PET-OMat-S (machine-learned potential) run on In₄Bi (No. 164) finished: formation energy = 0.01 eV/atom
r²SCAN run on LaFeCoP₂ (No. 119) finished: formation energy = -0.96 eV/atom